DFT results

MgRuIrSn [F-43m] by GGA-PBEsol -> ΔH_f -0.28 eV per atom
GaIrLaSi [Cmcm, No. 63] by HSE -> ΔH_f -0.99 eV per atom
Sc2GeTe4 [C2/m, No. 12] by GGA-PBEsol -> ΔH_f -0.87 eV per atom
Ga4ScZr [P6/mmm, No. 191] by GGA-PBEsol -> ΔH_f -0.57 eV per atom
Pd2Se3 [R-3m, No. 166] by RPA@r2SCAN -> ΔH_f -0.23 eV per atom
RuYSr2O6 [C2/m, No. 12] by r²SCAN -> ΔH_f -2.77 eV per atom
Ni3PdPtFe5 [Amm2, No. 38] by r²SCAN -> ΔH_f -0.15 eV per atom
Ni2VGe [I4/mmm, No. 139] by RPA@PBEsol (remark: doubtful: it includes the strain energy of another functional's geometry) -> ΔH_f -0.25 eV per atom